Computed values

| Formula | Space group | Method | Heat of formation [eV/atom] |
|---|---|---|---|
| La2PdCuGe2 | P-6m2 | r²SCAN | -0.87 |